TiSi2 in Cmcm, free-standing 0.45 nm diameter [001] nanowire, 4 atoms per repeat, as TiSi3 by PBEsol on rescaled r²SCAN geometries (remark: not checked against measurements; partly reconstructed from the ideal cut) => E − E_bulk per atom (0 K, μ of excess atoms set to that of diamond-cubic Si) 1.846 eV per atom, excess energy normalized by nominal surface area (T = 0 K, extra atoms referred to diamond-phase Si) 2.37 J m⁻²
Al3Ir in P63/mmc, free-standing 1.93 nm thick (0001) film, 15 atomic layers, both faces Al-terminated and cut 1.32 Å above the next Al/Ir layer by r2SCAN (remark: not checked against measurements; magnetic here, unlike the bulk, perhaps spuriously) => energy per atom relative to the bulk crystal at 0 K 0.144 eV per atom, effective surface energy γ_eff at 0 K (excess energy per nominal area) 1.46 J m⁻²
cubic AlOs in Pm3̄m, freestanding 3.15-nm-thick (100)-oriented thin film, 21-layer slab, Al-terminated on both sides by r2SCAN (remark: not checked against measurements) => per-atom excess energy E_exc vs. bulk (0 K, extra atoms vs. Al metal) 0.048 eV per atom, excess energy normalised by nominal surface area (T = 0 K, extra atoms referred to aluminum metal) 0.89 J m⁻²
trigonal Al₃Pd₂ in P3̄m1, freestanding 0.63-nm-thick (112̄0)-oriented thin film, 3-atomic-layer-thick film by RPBE on rescaled r²SCAN geometries (remark: not checked against measurements) => energy per atom relative to the bulk crystal at 0 K 0.380 eV per atom, effective surface energy γ_eff at 0 K (excess energy per nominal area) 1.18 J m⁻²